Computed values

formula  theory  remark  standard deviation over samples of the long-range migration barrier from the deepest site (charge +2) [eV]
V_O in amorphous Ga-Zn-O (Ga:Zn = 1:5 at. ratio)  DFT (r2SCAN)  a learned potential made the glass; not checked against measurements  0.15